DFT results

At the r²SCAN level, ordered TiPtAuIn0.5Al0.5 [P-4m2] (on the lattice of Ti2Pt2Cu2InAl) shows a near-Fermi-level density of states (DOS, window half-width ≈ 0.2 eV) of 0.531 states/eV per atom. At the PBEsol level, Cd2HgSe3 [P3m1] shows a lowest ω_opt(Γ) (< 0 if imaginary) of 23.87 1/cm, a lattice thermal conductivity (κxx + κyy + κzz)/3 at 300 K of 2.141 W m⁻¹ K⁻¹, a 300 K lattice thermal conductivity (LTC) transverse to the c axis of 2.307 W m⁻¹ K⁻¹ and a Tr(κL)/3 at 300 K with zero isotopic mass variance of 2.163 W m⁻¹ K⁻¹. At the r²SCAN level, La2Fe2Al2C [C2/m] (+0.8% biaxial strain in the (001) plane) shows an a of 11.43 angstrom, a lattice parameter b of 4.206 angstrom, a cell length c of 7.446 angstrom, a ρ_calc of 5.602 g/cm³, a mean distance to the closest neighbouring atom of 2.231 angstrom and a distance from aluminum to the closest atom in its first coordination shell of 2.395 angstrom. At the PBEsol level, Ti2Ir [I4/mmm] shows a lowest ω_opt(Γ) (< 0 if imaginary) of 177.4 1/cm. At the HISS level, ordered Sn0.3Ge0.1Si0.6 [R3m] shows a V/N of 24.1 Å³/atom. According to B1WC, ZnGaAlS2O2 [C2] (-2% biaxial strain in the (001) plane) has a V/N of 15.7 Å³/atom. At the rSCAN level, Nb2PtAu [P4/mmm] shows an enthalpy of formation of -0.38 eV atom⁻¹. According to LDA, Ta4NiCo [I422] (+0.5% uniaxial strain along [001]) has a near-Fermi-level density of states (DOS, window half-width ≈ 0.2 eV) of 0.931 states/eV per atom, a strain energy of 0.363 meV atom⁻¹ and a tension-positive uniaxial stress of 1.598 GPa.